Calculated properties

* diamond cubic silicon (Fd3̄m), (Bi_{Si} + Au_{Si}) complex, q = +1, S = 3/2, approximately C_3v symmetry: r2SCAN on HSE06 geometries (remark: the ground state is unsure) net unpaired spin on all gold atoms combined 0.42 electrons, net unpaired spin on all bismuth atoms combined 0.19 electrons, net unpaired spin on all silicon atoms combined 2.38 electrons